TaTiWSi6 (space group Fmm2) / PBEsol / ΔE_f: -0.5 eV/atom
KSiO2H (space group Cmcm) / PBEsol / ΔE_f: -1.5 eV/atom